First-principles data

Q: What does r2SCAN give for the (10-10) face of ScFeGe (space group P-62m, No. 189)?
A: The surface energy γ is 1.73 J/m2.

Q: What does r2SCAN give for the (101) face of TlLaF$_{4}$ (space group P4/mmm, No. 123)?
A: The surface energy γ is 0.33 J/m2.

Q: What does r2SCAN give for the (331) face of Fe$_{3}$Si (space group Fm-3m, No. 225)?
A: The surface energy γ is 2.30 J/m2.

Task: estimate the r2SCAN result for the (010) surface of ScFe6Ga6 (space group Immm).
Answer: surface energy γ 1.66 J/m2

Task: estimate the r2SCAN result for the (212) surface of FeGa3 (space group P42/mnm) (no spin) (remark: may be polar).
Answer: surface energy γ 1.52 J/m2

Q: What does r2SCAN give for the (130) surface of Mg2ZnO3 (space group Immm)?
A: The surface energy γ is 0.99 J/m2.

Task: estimate the r2SCAN result for the (103) face of Fe$_{5}$SiB$_{2}$ (space group I4/mcm, No. 140).
Answer: surface energy γ 2.48 J/m2

Q: What does r2SCAN give for the (021) face of Hf$_{3}$SnO$_{8}$ (space group P2, No. 3)?
A: The surface energy γ is 1.61 J/m2.

Q: What does r2SCAN give for the (01-18) face of ZnAlSbTe (space group R3m, No. 160)?
A: The surface energy γ is 0.49 J/m2.

Q: What does r2SCAN give for the (10-12) surface of ZrPtGa (space group P-62c)?
A: The surface energy γ is 1.76 J/m2.

Task: estimate the r2SCAN result for the (20-21) face of MnPdGe (space group P-62m, No. 189).
Answer: surface energy γ 1.14 J/m2

Q: What does r2SCAN give for the (11-21) face of YCuAl (space group P-62m, No. 189)?
A: The surface energy γ is 1.38 J/m2.